First-principles data

Crystal & Symmetry & Method & Elastic constant C44 [GPa] & Poisson's ratio (Hill average) & Longitudinal speed of sound in a polycrystal [km/s] & Transverse speed of sound in a polycrystal [km/s] & Elastic Debye temperature [K] \\
\hline
Sr₄Mg₅La & P4/mmm & MACE-MPA-0 (machine-learned potential) & 21.71 & 0.232 & 3.789 & 2.239 & 225.2 \\
La₂Cr₂CSi₂ & I4/mmm & PET-OMat-S (machine-learned potential) & 72.72 & 0.161 & 5.288 & 3.360 & 411.3 \\